Computed values

At the r²SCAN+rVV10 level, trigonal BaSn2Te3 (P-3m1) shows a valence-band separation E_v1 − E_v2 of 0.98 eV.
At the r2SCAN meta-GGA level, TbMo6Se8 (R-3) shows an interband ε_2 at 0.5 eV of 8.4, an interband ε_2 at 0.75 eV of 3.9, an interband ε_2 at 1 eV of 2.4, an interband ε_2 at 1.25 eV of 3.3, an interband ε_2 at 1.5 eV of 5.0 and an interband ε_2 at 2 eV of 12.
At the r2SCAN meta-GGA level, tetragonal NaNp5S8 (I-4) shows a m_e* (DOS) of 3.9 m_e, an effective density of states for electrons at room temperature of 2e+20 cm⁻³, an energy of the next same-spin conduction band above the lowest conduction band of 0.00 eV, a hole effective mass m_p* of 13 m_e, a valence band DOS mass of 8.4 m_e and a valence-band effective DOS at room temperature of 6.1e+20 cm⁻³.
According to r²SCAN+rVV10, RbAlP2S7 (C2) has a m_e* of 1.30 m_e.